Relaxed structures from a DFT study of CH2OH adsorbed on Rh(211) precovered with 2.8 CH2CHCH2 per nm²

They can include metastable forms and reference structures, such as a clean host or a free molecule. Learned potentials proposed many of the starting structures, and made any amorphous part.

A slab (C10H18ORh72), relaxed in rev-vdW-DF2 with the first 36 atoms held:
101
Lattice="10.4379 0 0 -2.0876 10.227 0 0 0 25" pbc="T T F"
Rh 9.394 0.852 6
Rh 7.307 2.557 6
Rh 5.219 4.261 6
Rh 3.131 5.966 6
Rh 1.044 7.67 6
Rh -1.044 9.375 6
Rh 3.479 0 6.778
Rh 1.392 1.704 6.778
Rh -0.696 3.409 6.778
Rh 7.654 5.114 6.778
Rh 5.567 6.818 6.778
Rh 3.479 8.523 6.778
Rh 5.915 0.852 7.556
Rh 3.827 2.557 7.556
Rh 1.74 4.261 7.556
Rh -0.348 5.966 7.556
Rh 8.002 7.67 7.556
Rh 5.915 9.375 7.556
Rh 0 0 8.334
Rh 8.35 1.704 8.334
Rh 6.263 3.409 8.334
Rh 4.175 5.114 8.334
Rh 2.088 6.818 8.334
Rh 0 8.523 8.334
Rh 2.436 0.852 9.112
Rh 0.348 2.557 9.112
Rh 8.698 4.261 9.112
Rh 6.611 5.966 9.112
Rh 4.523 7.67 9.112
Rh 2.436 9.375 9.112
Rh 6.959 0 9.89
Rh 4.871 1.704 9.89
Rh 2.783 3.409 9.89
Rh 0.696 5.114 9.89
Rh -1.392 6.818 9.89
Rh 6.959 8.523 9.89
Rh 5.212 4.246 10.644
Rh 3.118 5.955 10.65
Rh -1.051 9.366 10.642
Rh 9.379 0.844 10.652
Rh 7.294 2.545 10.654
Rh 1.034 7.652 10.652
Rh 1.377 1.69 11.399
Rh 9.724 3.408 11.402
Rh 7.633 5.101 11.423
Rh 5.556 6.795 11.414
Rh 3.489 8.5 11.428
Rh 1.382 10.21 11.401
Rh 5.927 0.857 12.191
Rh 3.83 2.567 12.198
Rh 1.732 4.274 12.192
Rh -0.346 5.969 12.243
Rh 8 7.667 12.198
Rh 5.911 9.371 12.246
Rh 0.001 0.011 12.997
Rh 8.354 1.721 13.028
Rh 6.255 3.401 13.02
Rh 4.154 5.088 12.967
Rh 2.086 6.823 13.021
Rh 0.005 8.528 13.001
Rh 2.432 0.852 13.69
Rh 0.338 2.534 13.68
Rh 8.659 4.263 13.703
Rh 2.412 9.366 13.685
Rh 6.569 5.962 13.827
Rh 4.523 7.637 13.752
Rh 4.84 1.651 14.455
Rh 2.744 3.381 14.461
Rh 0.637 5.019 14.519
Rh -1.374 6.826 14.483
Rh 7.002 8.578 14.476
Rh 4.807 10.186 14.501
H 3.754 5.898 15.395
C 5.707 5.799 15.694
O 4.446 6.515 15.755
H 0.2 0.017 15.884
H 5.536 4.732 15.892
H 0.049 8.633 15.853
C -0.615 7.82 16.173
C 7.871 9.437 16.188
H 6.359 6.26 16.446
C 6.599 0.879 16.499
C 5.45 1.773 16.451
H -0.189 3.355 16.531
C 2.544 3.667 16.528
C 0.124 4.404 16.512
C 8.461 8.158 16.462
C 4.384 9.695 16.545
C 1.512 4.694 16.572
H 3.383 9.26 16.635
H 7.583 1.333 16.671
H 5.673 2.821 16.687
H -0.132 7.084 16.822
H 7.061 9.763 16.847
H 2.227 2.673 16.878
H 3.515 3.964 16.944
H -0.601 5.097 16.942
H 1.824 5.707 16.856
H 4.548 1.405 16.965
H 5.18 9.072 16.953
H 7.902 7.477 17.112

A slab (C10H18ORh72), relaxed in rev-vdW-DF2 with the first 36 atoms held:
101
Lattice="10.4379 0 0 -2.0876 10.227 0 0 0 25" pbc="T T F"
Rh 9.394 0.852 6
Rh 7.307 2.557 6
Rh 5.219 4.261 6
Rh 3.131 5.966 6
Rh 1.044 7.67 6
Rh -1.044 9.375 6
Rh 3.479 0 6.778
Rh 1.392 1.704 6.778
Rh -0.696 3.409 6.778
Rh 7.654 5.114 6.778
Rh 5.567 6.818 6.778
Rh 3.479 8.523 6.778
Rh 5.915 0.852 7.556
Rh 3.827 2.557 7.556
Rh 1.74 4.261 7.556
Rh -0.348 5.966 7.556
Rh 8.002 7.67 7.556
Rh 5.915 9.375 7.556
Rh 0 0 8.334
Rh 8.35 1.704 8.334
Rh 6.263 3.409 8.334
Rh 4.175 5.114 8.334
Rh 2.088 6.818 8.334
Rh 0 8.523 8.334
Rh 2.436 0.852 9.112
Rh 0.348 2.557 9.112
Rh 8.698 4.261 9.112
Rh 6.611 5.966 9.112
Rh 4.523 7.67 9.112
Rh 2.436 9.375 9.112
Rh 6.959 0 9.89
Rh 4.871 1.704 9.89
Rh 2.783 3.409 9.89
Rh 0.696 5.114 9.89
Rh -1.392 6.818 9.89
Rh 6.959 8.523 9.89
Rh 9.38 0.843 10.649
Rh 5.209 4.247 10.647
Rh 1.033 7.657 10.647
Rh -1.052 9.37 10.643
Rh 7.29 2.544 10.661
Rh 3.119 5.95 10.655
Rh 1.374 1.697 11.4
Rh 9.722 3.399 11.407
Rh 7.63 5.1 11.419
Rh 5.562 6.804 11.406
Rh 3.475 8.502 11.432
Rh 1.38 10.21 11.407
Rh 5.924 0.854 12.225
Rh 3.823 2.572 12.2
Rh 1.731 4.266 12.239
Rh -0.341 5.97 12.192
Rh 8.008 7.668 12.208
Rh 5.902 9.379 12.188
Rh 10.436 0.004 13.016
Rh 8.346 1.717 13.026
Rh 6.249 3.403 13.029
Rh 4.171 5.101 12.974
Rh 2.087 6.828 13.005
Rh -0.012 8.521 13.019
Rh 2.409 0.828 13.678
Rh 0.305 2.551 13.694
Rh 8.677 4.262 13.7
Rh 4.512 7.65 13.743
Rh 2.412 9.372 13.701
Rh 6.576 5.974 13.821
Rh 6.955 8.566 14.436
Rh 4.782 1.666 14.47
Rh 2.709 3.333 14.508
Rh 0.704 5.141 14.487
Rh 9.008 6.789 14.461
Rh 4.852 10.216 14.499
H 3.845 5.853 15.401
C 5.794 5.842 15.729
O 4.502 6.49 15.793
H 5.698 4.771 15.96
H 1.789 7.024 16.111
C 1.317 6.053 16.301
C 7.168 9.453 16.315
C 8.127 0.14 16.373
H 8.341 1.216 16.387
C -0.921 7.216 16.432
H -0.406 8.187 16.435
H 8.161 9.917 16.361
H 1.875 1.662 16.5
C 4.558 2.174 16.494
C 2.106 2.733 16.486
C -0.09 6.044 16.528
H 6.435 6.358 16.455
C 3.464 3.134 16.566
C 4.717 9.924 16.623
H 5.531 2.546 16.843
H 4.547 8.863 16.836
H 4.303 1.185 16.906
H 1.315 3.368 16.887
H 3.699 4.149 16.906
H 1.933 5.356 16.872
H -0.537 5.155 16.987
H 8.601 7.197 17.03
H 7.069 8.577 16.974
H 6.087 0.381 17.067

A slab (C10H18ORh72), relaxed in rev-vdW-DF2 with the first 36 atoms held:
101
Lattice="10.4379 0 0 -2.0876 10.227 0 0 0 25" pbc="T T F"
Rh 9.394 0.852 6
Rh 7.307 2.557 6
Rh 5.219 4.261 6
Rh 3.131 5.966 6
Rh 1.044 7.67 6
Rh -1.044 9.375 6
Rh 3.479 0 6.778
Rh 1.392 1.704 6.778
Rh -0.696 3.409 6.778
Rh 7.654 5.114 6.778
Rh 5.567 6.818 6.778
Rh 3.479 8.523 6.778
Rh 5.915 0.852 7.556
Rh 3.827 2.557 7.556
Rh 1.74 4.261 7.556
Rh -0.348 5.966 7.556
Rh 8.002 7.67 7.556
Rh 5.915 9.375 7.556
Rh 0 0 8.334
Rh 8.35 1.704 8.334
Rh 6.263 3.409 8.334
Rh 4.175 5.114 8.334
Rh 2.088 6.818 8.334
Rh 0 8.523 8.334
Rh 2.436 0.852 9.112
Rh 0.348 2.557 9.112
Rh 8.698 4.261 9.112
Rh 6.611 5.966 9.112
Rh 4.523 7.67 9.112
Rh 2.436 9.375 9.112
Rh 6.959 0 9.89
Rh 4.871 1.704 9.89
Rh 2.783 3.409 9.89
Rh 0.696 5.114 9.89
Rh -1.392 6.818 9.89
Rh 6.959 8.523 9.89
Rh 9.38 0.843 10.649
Rh 5.21 4.247 10.647
Rh 1.032 7.657 10.646
Rh -1.051 9.368 10.649
Rh 7.29 2.545 10.659
Rh 3.121 5.954 10.652
Rh 1.372 1.691 11.4
Rh 9.722 3.402 11.407
Rh 7.626 5.104 11.421
Rh 5.564 6.804 11.41
Rh 3.475 8.501 11.431
Rh 1.384 10.214 11.402
Rh 5.928 0.853 12.224
Rh 3.825 2.569 12.199
Rh 1.748 4.26 12.215
Rh -0.353 5.978 12.188
Rh 8.01 7.654 12.223
Rh 5.906 9.375 12.192
Rh 8.348 1.718 13.019
Rh 6.255 3.406 13.03
Rh 4.166 5.098 12.968
Rh 2.08 6.825 13.006
Rh -0.002 8.527 13.016
Rh -2.088 10.224 13.018
Rh 2.413 0.822 13.677
Rh 0.306 2.556 13.691
Rh 8.675 4.263 13.703
Rh 4.507 7.656 13.745
Rh 2.416 9.375 13.702
Rh 6.567 5.971 13.838
Rh 0.66 5.111 14.439
Rh 6.943 8.559 14.44
Rh 6.951 0.011 14.498
Rh 4.782 1.673 14.474
Rh 2.705 3.329 14.502
Rh 9.046 6.799 14.508
H 3.793 5.839 15.351
C 5.732 5.853 15.724
O 4.432 6.489 15.756
H 5.639 4.784 15.964
C 8.198 0.204 16.336
H 8.461 1.268 16.298
C 0.978 6.049 16.281
H 1.958 6.539 16.303
C -0.15 6.968 16.339
H 0.072 8.042 16.331
C 7.191 9.462 16.304
H 8.208 9.873 16.354
H 1.906 1.603 16.46
C 4.546 2.248 16.483
C 2.077 2.686 16.465
H 6.349 6.384 16.455
C 3.409 3.159 16.567
C 8.969 6.542 16.634
C 4.774 10.061 16.633
H 5.506 2.664 16.817
H 4.341 1.254 16.912
H 1.247 3.271 16.858
H 3.582 4.18 16.927
H 8.8 5.489 16.886
H 4.563 9.02 16.901
H 0.91 5.205 16.984
H 7.03 8.612 16.983
H 6.191 0.57 17.066
H 8.275 7.244 17.091
